First-principles data

According to RPBE//rev-vdW-DF2, the reaction Ru(acac)3* → Ru(acac)2* + acac* on Al-terminated RuAl(100) precovered with 14.9 Al per nm² (1.61 nm² cell, acac: acetylacetonate) (remark: the layer is metastable; the clean surface's value is doubtful; it binds differently on the clean surface) has a ΔΔE_TS (covered − clean, each vs. gas phase) of -0.58 eV.